According to RPBE-D3//r2SCAN+rVV10, SiMe3(OMe) adsorbed on α-cristobalite SiO2(101) with 4.9 single silanols per nm² (associative (non-dissociative) adsorption at 0.61 nm⁻²) (remark: the same calculation in r2SCAN+rVV10 missed its lab check) has an adsorption energy (negative if bound) of -0.78 eV. According to ωB97M-V//r2SCAN+rVV10, Ir(acac)3 adsorbed on hydroxylated α-Al2O3(0001), with 15.3 bridging OH per nm² (coverage 0.73 per nm², intact) (remark: not checked against measurements) has an adsorption energy (negative if bound) of -0.97 eV. According to RPA+rSE@PBEsol//r2SCAN+rVV10, CF2 adsorbed on silicon (100)-(2×1) terminated with one Cl per dimer atom (associative (non-dissociative) adsorption at 0.85 nm⁻²) (remark: not checked against measurements; at best metastable, as a reacted form is lower in r2SCAN+rVV10) has an adsorption energy (negative if bound) of -0.13 eV. According to HSE06-D3//r2SCAN+rVV10, AlMe2(OiPr) adsorbed on fluorinated monoclinic HfO2(-111), with 18.3 F per nm² (associative (non-dissociative) adsorption at 0.76 nm⁻²) (remark: not checked against measurements; counts from the monomer, though the vapour can be largely dimers; the surface is metastable, as it has a lower form; a bond of the surface opens) has an adsorption energy (negative if bound) of -2.45 eV.